{"compound": "titanium nitride", "space_group": "Fm3̄m, no. 225", "system": "ordered Si-for-N substitution (1 per 8 N sites), neutral Ti8N7Si cell of symmetry Fm-3m, in tension along [100], other stresses relaxed", "method": "DFT-r2SCAN", "length of the most stretched Ti–N bond at 12.5% tensile strain [Å]": 2.330, "length of the most stretched Ti–N bond at 15% tensile strain [Å]": 2.424, "length of the most stretched Ti–N bond at 17.5% tensile strain [Å]": 2.537, "length of the most stretched Ti–N bond at 20% tensile strain [Å]": 2.691}